Simulation summary

SiO2 [P6222] was studied in r²SCAN, where its E − E(P41212) equals 2.03 meV atom⁻¹.